First-principles data

indium(III) phosphide, phosphorus-magnesium pair (P_In–Mg_In), charge 0, spin 1/2, about C1 symmetry, nucleus: P with 1 P at 2.27 Å and 3 In at 2.61 to 2.68 Å, 4.0 Å from the atom with the most spin | PBEsol on HSE06 geometries | integrated spin magnetization in the atom's Voronoi volume: 0.068 electrons